1. GaInNAs in R3m, #160: r²SCAN volume 19.1 Å³/atom
2. SrPd2Bi2 in P-1, neutral Sr-on-Bi antisite (4-fold site), 30-atom cell: r²SCAN mean outward shift of the defect site's first shell of neighbours 0.145 Å, largest shift of a host atom 0.208 Å